Computed values

MoWTe4, freestanding sheet by MS2 => electron affinity 3.87 eV
TiWSSe3 in P3m1, (0001) plane strained biaxially by -4.5% by PBE+D3(BJ) => volume 18.4 Å³ per atom
PbZrS2F2 in P4mm by SevenNet-0 (machine-learned potential) => formation energy -1.88 eV per atom
In4P3Sb in P3m1 by PET-OMat-S (machine-learned potential) => volume 28.8 Å³ per atom